| formula | space group | system | theory | result |
|---|---|---|---|---|
| Fe2CSe | Pmc21 | with the lattice vectors of Fe2CTe | PBE | density of states within about 0.2 eV of the Fermi energy 0.778 states/eV per atom; spin polarisation in the vicinity of the Fermi level -58.68 %; maximum site-projected spin moment 1.486 Bohr magnetons |
| β′-AuZn | - | 10 GPa | r2SCAN | density of states within about 0.2 eV of the Fermi energy 0.216 states/eV per atom; Fermi-surface average of vF 16.03 10⁵ m/s |
| Pb3Si5 | Pmm2 | uniaxial [100] strain of +0.5% | PBE | density of states within about 0.2 eV of the Fermi energy 0.213 states/eV per atom |
| ordered NbS0.5Se1.5 | P3m1 | - | r2SCAN | density of states within about 0.2 eV of the Fermi energy 0.844 states/eV per atom |
| GaIn2BAs4 | Cm | 4 GPa | r2SCAN | density of states within about 0.2 eV of the Fermi energy 0.048 states/eV per atom |
| ordered Ba0.5Ca0.5Al4 | Cmmm | - | PBE+D3(BJ) | density of states within about 0.2 eV of the Fermi energy 0.261 states/eV per atom |
| FePd2Pt | Pmmm | - | PBE | density of states within about 0.2 eV of the Fermi energy 0.920 states/eV per atom; Fermi-surface average of vF 3.316 10⁵ m/s; spin polarisation in the vicinity of the Fermi level -31.33 %; maximum site-projected spin moment 3.073 Bohr magnetons |
| anti-CdI2-type Ta2C | - | 15 GPa | PBE | density of states within about 0.2 eV of the Fermi energy 0.229 states/eV per atom; polarization-averaged intraband plasma energy 3.716 eV; Drude plasma frequency for light polarized in the basal plane 3.591 eV; ωp ∥ c 3.953 eV; orientationally averaged ρλ figure of merit 22.02 10⁻¹⁶ Ω m²; basal-plane ρλ 23.55 10⁻¹⁶ Ω m² |